Task: estimate the DFT-PBEsol result for BaSnTe2 [R-3m] (remark: without LO-TO splitting).
Answer: highest-frequency Γ mode without LO–TO splitting 117 cm-1

Task: estimate the DFT (LDA) result for Rb$_{2}$SeO$_{2}$F$_{4}$ [I4/mmm, no. 139].
Answer: E$_{f}$ -2.06 eV/atom

Q: What does DFT (r2SCAN) give for Pd$_{2}$Cu$_{2}$InSn [I4mm, no. 107]?
A: The density of states within about 0.2 eV of the Fermi energy is 0.384 states/eV per atom.

Q: What does DFT (r2SCAN) give for YNiGa$_{2}$ [R$\bar{3}$m, no. 166] (at the lattice parameters of YNiSi$_{2}$)?
A: The mean NN distance is 2.476 Å and the mean distance between the gallium site and the 6 closest atoms is 2.490 Å.

Task: estimate the DFT (r2SCAN) result for BaMg4Ge2Si [P4/mmm] (remark: without LO-TO splitting).
Answer: highest-frequency Γ mode without LO–TO splitting 313 cm-1

Q: What does DFT (LDA) give for Co$_{4}$Al$_{2}$InGe [Pmmm, no. 47]?
A: The density of states within about 0.4 eV of the Fermi energy is 0.686 states/eV per atom, the spin polarisation near the Fermi level is 4.11 % and the highest spin moment of any atom is 0.336 Bohr magnetons.

Task: estimate the MACE-MPA-0 (machine-learned potential) result for nickel metasilicate (NiSiO$_{3}$) [R$\bar{3}$, no. 148] (at the lattice parameters of NiGeO$_{3}$).
Answer: frequency of the lowest Γ-point optical mode (negative values denote imaginary frequencies) 133.7 cm-1

Q: What does DFT (LDA) give for Mn$_{2}$NiPt$_{9}$ [P$\bar{3}$m1, no. 164]?
A: The density of states within about 0.4 eV of the Fermi energy is 1.172 states/eV per atom, the spin polarisation near the Fermi level is 8.03 % and the highest spin moment of any atom is 3.492 Bohr magnetons.

Task: estimate the DFT (r2SCAN) result for BaLaBS$_{4}$ [C2/m, no. 12].
Answer: D$_{calc}$ 3.993 g cm⁻³, mean NN distance 2.312 Å, a-axis lattice constant 14.57 Å, cell parameter along the b axis 6.217 Å, unit-cell parameter c 7.770 Å and angle β between the conventional lattice vectors a and c 101.0 degrees

Q: What does DFT (r2SCAN) give for L12 ZnPt$_{3}$?
A: The density of states within about 0.2 eV of the Fermi energy is 0.837 states/eV per atom and the Fermi-surface average of v$_{F}$ is 4.633 10⁵ m/s.

Task: estimate the rVV10 result for W$_{2}$TiMoTe$_{8}$ [P$\bar{6}$m2, no. 187] (ε_[11$\bar{2}$0] = +1.5%, uniaxial) (remark: without LO-TO splitting).
Answer: highest-frequency Γ mode without LO–TO splitting 266 cm-1

Q: What does WC give for Mg$_{2}$Sc$_{6}$BO [Fm$\bar{3}$m, no. 225]?
A: The cell volume per atom is 19.2 A^3/atom.

Task: estimate the PET-MAD-S 1.6 (machine-learned potential) result for LaPt$_{2}$Ag$_{2}$ [Fmmm, no. 69].
Answer: ω$_{max}$(Γ) of the simulation cell 184.8 cm-1

Q: What does rVV10 give for Sr$_{3}$PbO$_{4}$ [Amm2, no. 38]?
A: The directionally averaged hole effective mass (harmonic mean) is 0.218 m0 and the ω$_{max}$(Γ) of the simulation cell is 281.2 cm-1.

Q: What does DFT-PBEsol give for Cd6Te5Se [Cm] (+0.75% biaxial strain in the (010) plane)?
A: The E$_{strain}$ is 0.739 meV/atom and the half-trace of the in-plane stress tensor (compression negative) is 0.478 GPa.

Q: What does vdW-DF3-opt2 give for HfZrSe3Te [P3m1]?
A: The density of states within about 0.2 eV of the Fermi energy is 0.207 states/eV per atom.